Within PET-OMAD-S (machine-learned potential), ZnSnPAs (space group I212121) is found to have a heat of formation of -0.2 eV per atom.
Within rSCAN, SnCa3Sr3Si2 (space group P-62c) (remark: doubtful: it includes the strain energy of another functional's geometry) is found to have a formation energy referenced to the P-62m phases of SrCaSn and SrCaSi of 10.71 meV per atom.
K substituting for La (next to 3 As, 2 Bi and 1 Te) in La6BiAs3Te2 (space group P-1) (1 in 18) was studied in r²SCAN, where its substitution energy equals 2.1 eV.
Gallium replacing aluminum in AlCu7 (space group Fm-3m) (sublattice concentration 1/4) was studied in BEEF-vdW, where its density of states within about 0.4 eV of the Fermi energy equals 0.285 states/eV per atom.
A neutral arsenic vacancy in Na2CsAs (space group Pmmn) (32 atoms/cell) was studied in r2SCAN+D3(BJ), where its total spin magnetic moment of the cell equals 1 Bohr magnetons and its largest local magnetic moment (spin contribution) equals 0.050 Bohr magnetons.
Within r2SCAN+D3(BJ)-ATM+SOC, the (010) surface of Ag2TeS3 (space group Cc) (17.0 Å film) (remark: doubtful: it includes the strain energy of another functional's geometry) is found to have a surface energy σ of 0.4 J m-2.
the (110) Fe2Sc3Mg surface (space group P4/mmm) (4.4 Å thick) was studied in HSE06, where its calculated electronic band gap equals 0.0 eV.
Within PET-OMat-S+D3(BJ) (machine-learned potential), ZnAu2SiSe4 (space group Pmn21) is found to have a heat of formation of -0.2 eV per atom.